A neutral Rh vacancy in tetragonal FeRh2Al3 (P4/mmm, No. 123) (24-atom host supercell, chemical potentials taken from the elemental phases) was studied in rMS-RPBEl (remark: doubtful: it includes the strain energy of another functional's geometry), where its formation energy equals 2.64 eV.
An Al dopant on a Ga site (16-fold site) in monoclinic Y7Ga3N2 (P2/m, No. 10) (1 of 6 replaced) was studied in PBEsol, where its substitution energy equals 0.34 eV.
An In dopant on a Ge site (site 4 of 4) in tetragonal Sn5Ge7 (P-4m2, No. 115) (1 of 14 replaced) was studied in PBEsol, where its density of states within about 0.4 eV of the Fermi level equals 0.161 states/eV per atom.
rhombohedral Hf2PSe (R3m, No. 160) was studied in HSE06 (remark: doubtful: it includes the strain energy of another functional's geometry), where its formation energy equals -1.30 eV per atom.